Simulation summary

a bilayer of α-In2Se3-type Al2Se3 (fourfold side down) in AbBcA AbBcA stacking (sites lettered from the bottom, anions in capitals) was studied in HSE06-D3(BJ) on r2SCAN+rVV10 geometries (remark: not checked against measurements; sensitive to the layer spacing, which this method didn't relax), where its stacking energy relative to AbBcA BcCaB equals 108.27 meV per unit cell.